Within r2SCANh, Cu6Cr3RhMo4O24 [R-3] is found to have a net magnetization of 0.08 Bohr magnetons per atom.
Within hybrid DFT (HSE06), ScTi4Ni4CuGe5 [No. 44] is found to have a net magnetization of 0.00 Bohr magnetons per atom.
Cd2Ge2AsP3 [No. 7] was studied in DFT (r2SCAN), where its net magnetization equals 0.00 Bohr magnetons per atom.
CrVF4 [C2/m] was studied in r2SCAN+U (remark: the magnetic order is undecided), where its net magnetization equals 1.17 Bohr magnetons per atom.